Calculated properties

Crystal & Case & Theory & Remark & Result \\
\hline
perovskite SrZrO3 with 2 substitutional Na_Sr and 1 V_O in 8 formula units & lowest arrangement found, stress-free, space group Pm & DD-PBE0 on r2SCAN+rVV10 geometries & not checked against measurements & calculated electronic band gap 4.87 eV \\
Hf0.5Zr0.5O2 (polar orthorhombic, No. 29) doped with La on 6.25% of cation sites and H on 3.12% of anion sites & stress-free, one quasi-random Hf15Zr15La2O62H2 cell, lowest unconstrained path found for polarization reversal in 32 formula units & HSE06 on r2SCAN+rVV10 geometries & - & calculated electronic band gap (at the transition state) 5.37 eV \\
layered hexagonal (held flat) GaN with Zn on 16.7% of the cation sites and Si on 16.7% of the cation sites & clamped to the wurtzite phase's (0001) plane at -2% biaxial strain, one quasi-random Ga32Zn8Si8N48 cell & DFT-LDA & the same calculation in HSE06 missed its lab check & calculated electronic band gap (counting any defect levels) 1.42 eV \\
Ruddlesden-Popper Ca4Hf3O10 & (001) film at 0% biaxial strain, space group P21/c & HSE06 on r2SCAN+rVV10 geometries & not checked against measurements; the Ruddlesden-Popper cell can't hold tilts that may lower it & calculated electronic band gap 6.20 eV \\
ZrS2 under SnSSe (Se-Sn-S from the bottom), AbC BaC-stacked bilayer & sites lettered from the bottom, anions in capitals, strained to a common lattice & HSE06 on r2SCAN+rVV10 geometries & not checked against measurements & calculated electronic band gap 1.40 eV \\
wurtzite AlN with Li on 8.33% of the cation sites and Hf on 16.7% of the cation sites & stress-free, one quasi-random Al36Hf8Li4N48 cell, lowest unconstrained path found for polarization reversal in 48 formula units & HSE06 on r2SCAN+rVV10 geometries & - & calculated electronic band gap (at the transition state) 2.35 eV \\
polar orthorhombic HfO2 (No. 29) with La on 12.5% of cation sites, filling adjacent cation planes perpendicular to the b axis one after another, and compensating vacancies on 3.12% of O sites & stress-free, Hf28La4O62 cell & HSE06 on r2SCAN+rVV10 geometries & not checked against measurements & calculated electronic band gap (counting any defect levels) 4.97 eV \\
wurtzite AlN with Mg on 8.33% of the cation sites and Hf on 8.33% of the cation sites & (0001) film at +2% biaxial strain, one quasi-random Al40Mg4Hf4N48 cell, uniform polarization reversal through the layered hexagonal structure & HSE06 on r2SCAN+rVV10 geometries & - & calculated electronic band gap (at the transition state) 3.13 eV \\
perovskite GdScO3 & (110) film at +2% biaxial strain, space group Pnma & DD-PBE0 on r2SCAN+rVV10 geometries & not checked against measurements; 4f levels left out & calculated electronic band gap 6.73 eV \\
sphalerite-type AlN with Zn and Ge occupying 25% and 25% of the cation sublattice, respectively & stress-free, one quasi-random Al24Zn12Ge12N48 cell & r2SCAN meta-GGA & the same calculation in HSE06 missed its lab check & calculated electronic band gap (counting any defect levels) 1.82 eV \\
antipolar orthorhombic (Pbca) Hf0.5Zr0.5O2 with Gd on 12.5% of the cation sites and compensating vacancies on 3.12% of the O sites & clamped to the polar phase's (001) plane at -2% biaxial strain, in its own lowest orientation, one quasi-random Hf14Zr14Gd4O62 cell & r2SCAN meta-GGA & not checked against measurements; 4f levels left out & calculated electronic band gap (counting any defect levels) 4.27 eV \\
TiO2:In,H (rutile, 2 In_Ti + 2 H_i in 8 f.u.) & lowest arrangement found, stress-free, space group Pm & DD-PBE0 on r2SCAN+rVV10 geometries & not checked against measurements & calculated electronic band gap 3.81 eV \\
polar o-Hf0.5Zr0.5O2 co-doped on the cation sublattice with Ga (6.25%) and P (6.25%) & stress-free, one quasi-random Hf14Zr14Ga2P2O64 cell & HSE06 hybrid DFT & not checked against measurements & calculated electronic band gap (counting any defect levels) 5.45 eV \\
rutile TiO2 with 4 V for Ti and 1 Ti vacancy in 12 formula units & lowest arrangement found, stress-free, space group P1 & r2SCAN+rVV10 & not checked against measurements; another form of the cell is lower in this method & calculated electronic band gap 1.82 eV \\
Sc-doped polar orthorhombic HfO2 (Pca2₁) with Sc on 6.25% of cation sites and charge-compensating vacancies on 1.56% of O sites & (111) film at +1% biaxial strain, one quasi-random Hf30Sc2O63 cell, uniform polarization reversal through the tetragonal structure & HSE06 on r2SCAN+rVV10 geometries & the tetragonal structure is distorted & calculated electronic band gap (at the transition state) 5.67 eV \\
polar orthorhombic (Pca21) ZrO2 with Zn on 3.12% of the cation sites and compensating vacancies on 1.56% of the O sites & (001) film at +2% biaxial strain, one quasi-random Zr31ZnO63 cell, uniform polarization reversal through the tetragonal structure & HSE06 on r2SCAN+rVV10 geometries & the tetragonal structure is no minimum here, so the path may pass by others & calculated electronic band gap (at the transition state) 5.47 eV \\